Simulation summary

When KHBr2 (I4/mcm) is calculated with r2SCAN, the lattice constant a is 7.362 Å, the lattice constant c is 8.179 Å, the density is 2.995 g/cm³ and the mean distance to the nearest neighbour is 2.135 Å. When SiO₂ (Ibam) (uniaxial [100] strain of -1.2%) is calculated with r2SCAN, the energy relative to the unstrained cell is 0.319 meV/atom and the uniaxial stress, positive in tension is -0.693 GPa. We ran HSE06 on ErAuCu₄ (F4̄3m) (+1.2% equibiaxial strain in (001)) and found that its calculated band gap is 0.00 eV. When AuBiS2 (R-3m) (+1.5% biaxial strain in the (0001) plane, other dimensions held) is calculated with r2SCAN, the energy relative to the unstrained cell is 3.460 meV/atom and the mean in-plane stress, positive in tension is 1.257 GPa. When SrSnO₃ (Pm3̄m) (under 10 GPa pressure) is calculated with r2SCAN, the lowest optical phonon at the zone centre (negative if imaginary) is 111.8 cm⁻¹, the mean electronic relative permittivity is 3.757, the long-wavelength refractive index (mean over directions) is 1.938 and the birefringence (extraordinary less ordinary index) is 0.000. When Cu₂SnTe₃ (Imm2) (+3% biaxial strain parallel to (010), zero out-of-plane strain) is calculated with HSE12s, the energy relative to the unstrained cell is 16.66 meV/atom and the mean in-plane stress, positive in tension is 2.832 GPa. When CoPtSe₄ (P2/m) (uniaxial [010] strain of -3%) is calculated with HSE06, the density of states within about 0.2 eV of the Fermi level is 0.254 states/eV per atom. When Hf2Mo (Cmcm) (+2% uniaxial strain along [010], other dimensions held) is calculated with HSE12, the calculated band gap is 0.00 eV. We ran PBEsol on Cs₂Pb₂O₃ (R3̄m) and found that its lowest optical phonon at the zone centre (negative if imaginary) is -35.92 cm⁻¹. We ran PET-OMAD-S (machine-learned potential) on CsKMgSe₂ (I4̄m2) and found that its lowest optical phonon at the zone centre (negative if imaginary) is 20.31 cm⁻¹. When Sr₃InO (Pm3̄m) is calculated with revTPSS, the density of states within about 0.2 eV of the Fermi level is 0.935 states/eV per atom. We ran r2SCAN on B5P2As2Sb (Imm2) and found that its density is 4.716 g/cm³, its mean distance to the nearest neighbour is 2.013 Å, its lattice constant a is 3.378 Å, its lattice constant b is 16.95 Å, its lattice constant c is 4.768 Å and its mean distance from the B site to its 4 nearest neighbours is 2.073 Å.